DFT results

2H-WS2 (P63/mmc) with Nb on 12.5% of the W sites (2.3×10²¹ cm⁻³), bulk layered crystal, periodic array of neutral dopants, at the undoped r2SCAN+rVV10 lattice, no spin-orbit coupling | HSE06 on r2SCAN+rVV10 geometries (remark: not checked against measurements) | mean energy of the Nb d level in the conduction band (above the valence band edge): 2.92 eV | bottom of the Nb d level in the conduction band (above the valence band edge): 2.68 eV | top of the Nb d level in the conduction band (above the valence band edge): 2.95 eV | filling of the Nb d level in the conduction band: 0.0 % | share on Nb of the Nb d level in the conduction band: 34 %